Simulation summary

low-density non-crystalline InGaZnO4 (mass density 5.53 g/cm³), In atom (bonded to 5 O; to 6 O without the defect; 2.44 Å from the defect) at an O vacancy holding one H (charge +1; as H on metal; the missing O was bonded to 3 In and 1 Ga; nearest metals Ga at 1.9 Å, In at 2.2 Å, In at 2.4 Å, In at 2.6 Å and Zn at 3.3 Å); r²SCAN (remark: not checked against measurements; a learned potential made the glass; includes a lasting rearrangement of the glass; without the cell's charged background, about 0.2 eV higher per unit of positive charge; with the core hole its sign may differ); In 1s XPS binding energy shift (initial-state approximation) referenced to the mean of all In sites in the defect-free film: -0.05 eV; In 1s BE shift (initial state only, same atom, defective minus pristine): -0.02 eV
amorphous In2O3, In atom (bonded to 4 O; 3.03 Å from the defect) at interstitial H (charge -1; as H on metal; nearest metals In at 1.7 Å, In at 2.0 Å, In at 3.0 Å, In at 3.1 Å and In at 3.1 Å); r²SCAN (remark: not checked against measurements; a learned potential made the glass; usually not the lowest form at this charge; includes a lasting rearrangement of the glass; without the cell's charged background, about 0.2 eV higher per unit of positive charge; with the core hole its sign may differ); In 1s XPS binding energy shift (initial-state approximation) referenced to the mean of all In sites in the defect-free film: 0.28 eV; In 1s BE shift (initial state only, same atom, defective minus pristine): -0.05 eV
In-Ga-Zn oxide (amorphous, 5:1:6 metal atomic ratio), In atom (bonded to 6 O; 2.53 Å from the defect) at interstitial H (charge -1; as a hydroxyl; nearest metals In at 2.2 Å, Zn at 2.4 Å, Zn at 2.5 Å, In at 2.5 Å and In at 2.9 Å); r²SCAN (remark: not checked against measurements; a learned potential made the glass; metals trap two of the electrons, and in HSE06 such forms are almost never as stable as charge +1; includes a lasting rearrangement of the glass; without the cell's charged background, about 0.2 eV higher per unit of positive charge; with the core hole its sign may differ); In 1s XPS binding energy shift (initial-state approximation) referenced to the mean of all In sites in the defect-free film: -0.47 eV; In 1s BE shift (initial state only, same atom, defective minus pristine): 0.01 eV
amorphous In-Ga-Zn oxide (In:Ga:Zn = 2:1:1), In atom (neighbours O at 2.08, 2.11, 2.11, 2.14 and 2.34 Å; nearest metal In at 3.30 Å; 2.76 Å from the defect) at interstitial H (charge +1; as a hydroxyl; nearest metals Ga at 2.4 Å, In at 2.7 Å, In at 2.8 Å, Ga at 2.9 Å and Zn at 3.0 Å); r²SCAN (remark: not checked against measurements; a learned potential made the glass; without the cell's charged background, about 0.2 eV higher per unit of positive charge; with the core hole its sign may differ); In 1s XPS binding energy shift (initial-state approximation) referenced to the mean of all In sites in the defect-free film: -0.01 eV; In 1s BE shift (initial state only, same atom, defective minus pristine): 0.36 eV